Computed values

According to DFT (LDA), lanthanum nickel silicide (La<sub>2</sub>NiSi<sub>3</sub>) (Pmm2, No. 25) has a cell volume per atom of 20 Å^3/atom.
According to DFT-PBEsol, titanium vanadium germanide (TiVGe) (I4/mmm, No. 139) has a cell volume per atom of 15 Å^3/atom.
According to DFT (r2SCAN), Rb2PdF3I (Amm2) has a cell volume per atom of 24 Å^3/atom.
According to DFT (r2SCAN), calcium tin telluride (Ca<sub>2</sub>SnTe<sub>3</sub>) (P-3m1, No. 164) has a cell volume per atom of 33 Å^3/atom.
According to WC, Mg<sub>3</sub>GeSe<sub>4</sub> (I-42m, No. 121) has a cell volume per atom of 27 Å^3/atom.
According to DFT-PBEsol, Rb<sub>2</sub>Au<sub>2</sub>SeS<sub>3</sub> (Amm2, No. 38) has a cell volume per atom of 27 Å^3/atom.
At the r2SCAN+SOC level, intermetallic V<sub>7</sub>Pt (I4/mmm, No. 139) shows a cell volume per atom of 13 Å^3/atom.
At the PET-OMat-S (machine-learned potential) level, MgHg2S3 (Imm2) shows a cell volume per atom of 26 Å^3/atom.
According to DFT-PBEsol, scandium tantalum niobium selenide (Sc<sub>2</sub>TaNbSe<sub>8</sub>) (C2, No. 5) has a cell volume per atom of 22 Å^3/atom.
According to MACE-MPA-0 (machine-learned potential), intermetallic LiTiPtGa (F-43m, No. 216) has a cell volume per atom of 14 Å^3/atom.
At the PET-MAD-S 1.6 (machine-learned potential) level, ordered Mg<sub>0.75</sub>Zn<sub>0.25</sub>O (Cmmm, No. 65) (biaxial ε<sub>∥</sub> = +2.4%, (001) plane) shows a cell volume per atom of 10 Å^3/atom.
At the rVV10 level, GeSb<sub>2</sub>Se<sub>4</sub> (R-3m, No. 166) (0.5 GPa) shows a cell volume per atom of 27 Å^3/atom.
At the DFT-PBEsol level, ScNaO2 (R-3m) shows a cell volume per atom of 14 Å^3/atom.
At the DFT (LDA) level, InSbSe<sub>3</sub> (Cmc2<sub>1</sub>, No. 36) shows a cell volume per atom of 26 Å^3/atom.
According to PET-OMat-S (machine-learned potential), intermetallic Ta<sub>3</sub>VRh<sub>4</sub> (I4/mmm, No. 139) has a cell volume per atom of 15 Å^3/atom.
At the DFT (r2SCAN) level, intermetallic ReRh<sub>2</sub> (Cmcm, No. 63) (2.5 GPa) shows a cell volume per atom of 14 Å^3/atom.
At the hybrid DFT (HSE06) level, intermetallic Nb<sub>5</sub>Cr (Cmmm, No. 65) (biaxial ε<sub>∥</sub> = -2.4%, (010) plane) shows a cell volume per atom of 17 Å^3/atom.
According to MACE-MPA-0 (machine-learned potential), BaZn2O3 (Immm) has a cell volume per atom of 14 Å^3/atom.
At the DFT (r2SCAN) level, Li3NbSe2Te2 (Cmm2) (remark: doubtful: two programs disagree under PBEsol) shows a cell volume per atom of 33 Å^3/atom.
According to PET-OMAD-S (machine-learned potential), zinc magnesium platinum antimonide (ZnMgPtSb) (F-43m, No. 216) has a cell volume per atom of 18 Å^3/atom.
At the hybrid DFT (HSE06) level, RbPS<sub>2</sub> (Cc, No. 9) shows a cell volume per atom of 32 Å^3/atom.
At the hybrid DFT (HSE06) level, Cu<sub>2</sub>SiS<sub>3</sub> (Cmc2<sub>1</sub>, No. 36) (+2% [100] uniaxial strain) shows a cell volume per atom of 18 Å^3/atom.
According to SCAN, cesium dibromoiodate(I) (P6<sub>3</sub>/mmc, No. 194) has a cell volume per atom of 61 Å^3/atom.
At the r2SCAN+D3(BJ) level, AlSeF (C2/m) shows a cell volume per atom of 19 Å^3/atom.